Simulation summary

r²SCAN gives Ti₂V₂Al₃ (space group No. 65) an unscreened plasma frequency of 3.69 eV, a √⟨v_F²⟩ of 3.12 ×10⁵ m/s, a ρλ of 12.3 ×10⁻¹⁶ Ω m², a ħω_p,min of 2.45 eV, a maximum plasma frequency of 4.56 eV and a ρλ product along the best axis of 8.78 ×10⁻¹⁶ Ω m².
r²SCAN predicts that Hf6O (space group R-3) has an unscreened plasma frequency of 2.17 eV, a √⟨v_F²⟩ of 3.81 ×10⁵ m/s, a ρλ of 40.6 ×10⁻¹⁶ Ω m², a ħω_p,min of 2.02 eV, a maximum plasma frequency of 2.45 eV and a ρλ product along the best axis of 31.0 ×10⁻¹⁶ Ω m².
r²SCAN predicts that La2RhCu2 (space group C2/m) has an unscreened plasma frequency of 2.71 eV, a √⟨v_F²⟩ of 3.07 ×10⁵ m/s, a ρλ of 22.2 ×10⁻¹⁶ Ω m², a ħω_p,min of 2.36 eV, a maximum plasma frequency of 3.07 eV and a ρλ product along the best axis of 18.7 ×10⁻¹⁶ Ω m².
r²SCAN predicts that Sr₃Pt₂Sn₃ (space group No. 12) has an unscreened plasma frequency of 3.28 eV, a √⟨v_F²⟩ of 4.85 ×10⁵ m/s, a ρλ of 24.0 ×10⁻¹⁶ Ω m², a ħω_p,min of 2.63 eV, a maximum plasma frequency of 3.61 eV and a ρλ product along the best axis of 19.3 ×10⁻¹⁶ Ω m².
r²SCAN gives Pt4Zn7Ga (space group P-1) an unscreened plasma frequency of 4.67 eV, a √⟨v_F²⟩ of 6.81 ×10⁵ m/s, a ρλ of 16.6 ×10⁻¹⁶ Ω m², a ħω_p,min of 3.56 eV, a maximum plasma frequency of 5.69 eV and a ρλ product along the best axis of 11.8 ×10⁻¹⁶ Ω m².
r²SCAN predicts that RhCu₂ (space group No. 8) has an unscreened plasma frequency of 4.51 eV, a √⟨v_F²⟩ of 4.41 ×10⁵ m/s, a ρλ of 11.8 ×10⁻¹⁶ Ω m², a ħω_p,min of 2.41 eV, a maximum plasma frequency of 5.77 eV and a ρλ product along the best axis of 7.32 ×10⁻¹⁶ Ω m².
r²SCAN predicts that Y5Ni2Si (space group I4/mcm) has an unscreened plasma frequency of 2.02 eV, a √⟨v_F²⟩ of 2.04 ×10⁵ m/s, a ρλ of 26.9 ×10⁻¹⁶ Ω m², a ħω_p,min of 1.95 eV, a maximum plasma frequency of 2.14 eV and a ρλ product along the best axis of 25.7 ×10⁻¹⁶ Ω m².
r²SCAN predicts that TaVGaC (space group P63mc) has an unscreened plasma frequency of 4.06 eV, a √⟨v_F²⟩ of 4.30 ×10⁵ m/s, a ρλ of 14.0 ×10⁻¹⁶ Ω m², a ħω_p,min of 2.60 eV, a maximum plasma frequency of 4.62 eV and a ρλ product along the best axis of 10.9 ×10⁻¹⁶ Ω m².
r²SCAN predicts that Sc₅Co₄Pt (space group No. 123) has an unscreened plasma frequency of 4.54 eV, a √⟨v_F²⟩ of 5.98 ×10⁵ m/s, a ρλ of 15.9 ×10⁻¹⁶ Ω m², a ħω_p,min of 4.20 eV, a maximum plasma frequency of 4.69 eV and a ρλ product along the best axis of 14.7 ×10⁻¹⁶ Ω m².
r²SCAN gives Sc₅MoN₆ (space group No. 12) an unscreened plasma frequency of 1.18 eV, a √⟨v_F²⟩ of 2.07 ×10⁵ m/s, a ρλ of 103 ×10⁻¹⁶ Ω m², a ħω_p,min of 0.97 eV, a maximum plasma frequency of 1.47 eV and a ρλ product along the best axis of 73.8 ×10⁻¹⁶ Ω m².
r²SCAN predicts that Sm₅Si₃C (space group No. 193) has an unscreened plasma frequency of 1.75 eV, a √⟨v_F²⟩ of 1.78 ×10⁵ m/s, a ρλ of 32.3 ×10⁻¹⁶ Ω m², a ħω_p,min of 1.02 eV, a maximum plasma frequency of 2.66 eV and a ρλ product along the best axis of 15.1 ×10⁻¹⁶ Ω m².
r²SCAN gives La3InC (space group Pm-3m) an unscreened plasma frequency of 2.01 eV, a √⟨v_F²⟩ of 2.89 ×10⁵ m/s and a ρλ of 38.6 ×10⁻¹⁶ Ω m².